Computed values

supported Cu_4 cluster on (2×1) Si(100) with a non-alternating OH/H termination (one of each per dimer, OH on one side of the row only), lowest form found, unreacted with the surface by HSE06+D3(BJ)//r²SCAN+rVV10 (remark: the same calculation in r2SCAN+rVV10 missed its lab check; may include a change of the surface itself; an atom lies within the surface; rests on an intact structure that is metastable against reacting with the surface) => cluster binding energy per atom with respect to atoms in vacuum (> 0 if bound) 2.36 eV, energy to split into supported clusters of 2 and 2 atoms 0.93 eV
Pt_6 on single-layer MoS₂, lowest form found, unreacted with the surface by DFT (PBEsol) (remark: the same calculation in r2SCAN+rVV10 missed its lab check; the program warned about an electronic state) => cluster binding energy per atom with respect to atoms in vacuum (> 0 if bound) 4.50 eV
Sb_2 on clean Ti-terminated TiN(111), lowest form found, unreacted with the surface by RPBE (remark: the same calculation in r2SCAN+rVV10 missed its lab check; the slab's magnetism may be an artefact) => cluster binding energy per atom with respect to atoms in vacuum (> 0 if bound) 4.16 eV
adsorbed cobalt cluster of 6 atoms on clean monoclinic HfO₂(1̄11), lowest form found, unreacted with the surface by r²SCAN+rVV10 (remark: this method missed its lab check) => cluster binding energy per atom with respect to atoms in vacuum (> 0 if bound) 3.29 eV, energy to split into supported clusters of 4 and 2 atoms 2.00 eV, energy to split into supported clusters of 3 and 3 atoms 1.86 eV
Co_3 on bare Ge(100)-p(2×2) with tilted (buckled) dimers, lowest form found, including any reaction with the surface by r²SCAN+rVV10 (remark: this method missed its lab check; may include a change of the surface itself; an atom lies within the surface; it reacts with the surface, and a lower structure may well be missing) => cluster binding energy per atom with respect to atoms in vacuum (> 0 if bound) 3.96 eV
Sn_5 on the (101) surface of α-cristobalite SiO₂ bearing 4.9 F atoms per nm², lowest form found, unreacted with the surface by DFT (PBEsol) (remark: the same calculation in r2SCAN+rVV10 missed its lab check; the program warned about an electronic state) => cluster binding energy per atom with respect to atoms in vacuum (> 0 if bound) 2.73 eV
2-atom Sn cluster on the bare GaN(101̄0) surface, lowest form found, unreacted with the surface by rev-vdW-DF2 (remark: the same calculation in r2SCAN+rVV10 missed its lab check; the program warned about an electronic state) => cluster binding energy per atom with respect to atoms in vacuum (> 0 if bound) 3.16 eV
a 2-atom Ni cluster on bare α-Al2O3(0001), lowest form found, unreacted with the surface by rev-vdW-DF2 (remark: the same calculation in r2SCAN+rVV10 missed its lab check; the program warned about an electronic state; the flat form isn't level) => cluster binding energy per atom with respect to atoms in vacuum (> 0 if bound) 2.75 eV
Nb4/W(110), lowest form found, unreacted with the surface by DFT (PBEsol) (remark: the same calculation in r2SCAN+rVV10 missed its lab check; the program warned about an electronic state) => cluster binding energy per atom with respect to atoms in vacuum (> 0 if bound) 7.59 eV